Computed values

formula  symmetry  system  method  result
Hf<sub>2</sub>LaF<sub>11</sub> (100) surface  #72  -  r2SCAN+rVV10  surface energy 0.76 J/m²
orthorhombic PdSe<sub>2</sub>  #61  -  r2SCAN+rVV10  bulk modulus 46 GPa
Ru<sub>2</sub>Ta  #139  -  r2SCAN+rVV10, with independent particles  film's extinction coefficient k at 365 nm 4.23; film's refractive index n at 365 nm 3.07
GeH<sub>4</sub>  #19  -  HSE06  computed band gap 7.24 eV
BiLi<sub>3</sub>O<sub>4</sub>  #31  -  HSE06, with r2SCAN's spin-orbit correction  computed band gap in the photodiode 2.99 eV
ZnGa2TeS3  P2/m  -  r2SCAN+rVV10  shear modulus 19 GPa; Young's modulus 49 GPa
Zn<sub>2</sub>MgS<sub>3</sub>  #36  -  HSEsol, of the electrons alone, at long wavelengths  birefringence 0.023; refractive index 2.161
V<sub>2</sub>FeAgO<sub>7</sub> (010) surface  #2  -  r²SCAN  ionization potential 6.58 eV
TiV5C6  C2/m  -  r²SCAN  resistivity at 300 K 45.1 μΩ cm
GaZn<sub>2</sub>AgSe<sub>4</sub>  #8  temperature: 300, grain: 20, mass of: Zn, mass: 112.4  Boltzmann equation in r2SCAN+rVV10, with Zn's mass set to 112.4  mean lattice thermal conductivity at 300 K by the Boltzmann equation in r2SCAN, with one element's mass changed 1.19 W/(m K); lattice thermal conductivity in its best direction at 300 K by the Boltzmann equation in r2SCAN, with one element's mass changed 1.59 W/(m K); lattice thermal conductivity in its worst direction at 300 K by the Boltzmann equation in r2SCAN, with one element's mass changed 0.96 W/(m K); ratio of the best direction's lattice thermal conductivity to the worst's at 300 K by the Boltzmann equation in r2SCAN, with one element's mass changed 1.66; mean lattice thermal conductivity with one isotope of each element at 300 K by the Boltzmann equation in r2SCAN, with one element's mass changed 1.20 W/(m K); mean width of the phonons, as a share of their frequency, at 300 K by the Boltzmann equation in r2SCAN, with one element's mass changed 4.40 %
BaSi2O5  Pnma  -  HSE06  computed least direct gap 6.77 eV; computed band gap with spin-orbit coupling 6.60 eV
In<sub>2</sub>GeS  #122  -  r2SCAN+rVV10  formation energy -0.33 eV per atom
AlTi<sub>4</sub>  #74  -  r²SCAN  density 4.30 g/cm³; energy above competing phases 47 meV/atom; cohesive energy 4.65 eV/atom; states at Fermi level 0.63 per eV per atom
NbPt2  Immm  -  r²SCAN  formation energy -0.77 eV per atom
dolomite-type BaSnB<sub>2</sub>O<sub>6</sub> (10-14) surface  -  -  r²SCAN  ionization potential 6.01 eV
CdHg<sub>2</sub>MgS<sub>4</sub>  #121  -  G0W0 with spin-orbit coupling  computed band gap 1.88 eV